Simulation summary

| compound | case | functional | remark | Cu 2p3/2 BE (vs. EF, one-point calibration to experiment) [eV] | Cu 2p3/2 chemical shift referenced to the substrate's own Cu 2p3/2 line [eV] |
|---|---|---|---|---|---|
| pristine copper (110) substrate | surface Cu atom (bonded to 7 Cu, and to O of the adsorbate; 0.1 Å above the adsorbate-free surface's top heavy atom; one of 2 alike) beside the adsorbed product of the step H2O → OH* + H* (H2O dissociates at a bond to H), 0.93 nm⁻² coverage | RPBE ΔSCF on r2SCAN+rVV10 geometries | the product may have lower forms | 932.20 | -0.61 |